First-principles data

compound & symmetry & case & method & result \\
\hline
ordered In$_{0.875}$Al$_{0.125}$P & No. 216 & - & r²SCAN+rVV10 & formation energy -0.39 eV per atom \\
Au$_4$Ir$_2$Zr$_3$ & No. 12 & - & DFT-r2SCAN & formation energy -0.70 eV per atom \\
CuMgZnTe3 & C2/m & (104) surface & r²SCAN+rVV10 & surface energy per unit area 0.28 J m⁻² \\
La2Ru3Os & R-3m & - & DFT-r2SCAN & mean atomic volume 19.0 Å3/atom \\
MnIr3 & P63/mmc & - & r²SCAN, from the Fermi surface & average unscreened plasma frequency 3.11 eV \\
filled skutterudite As$_{12}$Os$_4$Pr & - & - & DFT-r2SCAN & compression modulus 144 GPa \\
As$_4$NiSi$_2$Sn & No. 121 & - & HSE06+D3 & magnetic moment per atom 0.00 μB per atom \\
Hf$_2$O$_5$Tl$_2$ & No. 2 & - & DFT-r2SCAN & formation energy -2.69 eV per atom \\